DFT results

formula	space group	case	method	electron work function [eV]	measured
AgSe	-	thin (110)-oriented layer, thickness ≈ 10 Å, Br substituted for the outermost Se	PBEsol	5.90	-
Co2GeSi	P21	(100) surface, 13.6 Å film	PBEsol	4.61	-
HfGe2	-	(001) film, about 9 Å thick, with Lu for the outermost Hf	LDA	4.08	-
delta-titanium nitride(1 1 0) surface	-	7.4 Å thick film	PBEsol	3.12	TiN (Fm-3m): work function 3.74 eV (approximate value)
HfO4V(0 1 0) surface	Cmmm	9.9 Å thick film	PBEsol	4.90	-
GePt2Si(1 0 0) surface	Pmn21	7.3 Å thick film	PBEsol	4.88	-
NiPt(11-20) surface	P-6m2	8.0 Å thick film	AM05	4.74	-
CoRuSi2	-	thin (001)-oriented layer, with a thickness of about 9 Å	MS2	4.41	-